DFT results

PBE0-D3(BJ)/SMD//B3LYP-D4 run on the aqueous cleavage of the Si-N bond of Si(NHSiH3)(NH2)2-NH2 (a cluster model of silicon nitride) by H3PO4, 3 further explicit waters, etchant at 1 mol/L, associative path (remark: this method missed its lab check) finished: free energy of the adduct INT4 relative to the isolated reactants at 25 °C = -62.3 kJ/mol, Gibbs free energy of the fifth intermediate (adduct) relative to the separated reactants at 25 °C = -106.1 kJ/mol
ωB97M-V/C-PCM//B3LYP-D4 run on the aqueous cleavage of the Zr-O bond of Zr(OH)3-OZr(OH)3 (a cluster model of ZrO2) by H3PO4, no further explicit waters, etchant at 1 mol/L, a path on which the metal first binds the new group (remark: this method missed its lab check; includes the metal's uptake of water; the metal may hold too few waters; forms with a further bridge, which can be much lower, were left out) finished: Int4 free energy relative to the separate reactants at 25 °C (bond whole, new non-water group on the metal) = -69.4 kJ/mol, G_rel of the 5th TS (Zr-O bond scission, T = 25 °C, referenced to separated reactants) = -18.0 kJ/mol, G_rel of the product complex (25 °C, reference: infinitely separated reactants) = -14.5 kJ/mol
r2SCAN-D4/SMD//B3LYP-D4 run on water-induced Si–O bond scission in aqueous Si(OSiH3)2F-OSiH3 (a molecular model of SiO2), 3 further explicit waters, in pure water, associative path (remark: this method missed its lab check) finished: free energy of the adduct INT4 relative to the isolated reactants at 25 °C = 48.1 kJ/mol
r2SCAN-D4/SMD//B3LYP-D4 run on the aqueous cleavage of the Si-O bond of Si(OH)3-OAl(OH)3⁻ (a cluster model of a silicate of Al) by HF with H3O⁺, 3 further explicit waters, etchant at 1 mol/L, its parts already together, associative path (remark: this method missed its lab check; includes the metal's uptake of water; the metal may hold too few waters; forms with a further bridge, which can be much lower, were left out) finished: free energy of the adduct INT4 relative to the isolated reactants at 25 °C = -23.0 kJ/mol, G_rel of the product complex (25 °C, reference: infinitely separated reactants) = -40.3 kJ/mol
ωB97M-V/SMD//B3LYP-D4 run on aqueous Si–N bond breaking in SiF3–N(SiH3)2 (model cluster for silicon nitride) by HOAc, 3 further explicit waters, etchant at 1 mol/L, associative path (remark: this method missed its lab check) finished: free energy of the adduct INT4 relative to the isolated reactants at 25 °C = 1.7 kJ/mol, fifth transition-state Gibbs energy relative to separated reactants, Si–N bond breaking and H transfer at 25 °C = 19.3 kJ/mol, G_rel of the product complex (25 °C, reference: infinitely separated reactants) = -2.3 kJ/mol